Computed values

According to r²SCAN on r²SCAN+rVV10 geometries, a surface Si atom (bonded to 3 N, and to Cl of the adsorbate; 0.4 Å above the adsorbate-free surface's top heavy atom; Si-N 1.70 to 1.73 Å, Si-adsorbate Cl 2.04 Å) beside reacted SiCl4 (split into Cl2Si (on N) and 2 × Cl (on Si)) on adsorbate-free β-Si₃N₄(101̄0) (surface coverage 0.76 nm⁻²) (remark: other products may be lower) has a net Bader charge of the silicon atom in the ground state of 3.06 e and a net Bader charge of the core-ionized silicon atom, core-hole charge included of 2.94 e.

At the DFT-r2SCAN level, vacancy-assisted Si migration in MoP in P6̄m2 (P-site substitutional–vacancy pair, vacancy also on the P site) shows a Bader charge of Si in the lowest-energy configuration of -0.12 e, a local magnetic moment on Si in the most stable configuration of 0 μ_B, a defect relaxation volume in the ground state of -4.4 Å³, a d_min(Si-Mo) in the lowest-energy configuration of 2.49 Å and a d_min(Si-P) in the lowest-energy configuration of 3.16 Å.

According to r²SCAN on r²SCAN+rVV10 geometries, a Si atom (in H8NSi3; bonded to 2 H and N, and to F of the surface) of reacted trisilylamine (split into FH8NSi3 (with F from the slab, with no bond to the surface) and H (on Si)) on Si(100)-(2×1):F with F–Si–Si–F dimers (surface coverage 0.85 nm⁻²) (remark: other products may be lower) has a net Bader charge of the silicon atom in the ground state of 2.91 e, a net Bader charge of the core-ionized silicon atom, core-hole charge included of 2.53 e and a Bader electrons gained by the adsorbate upon core-hole creation (overestimates the charge transfer) of 0.18.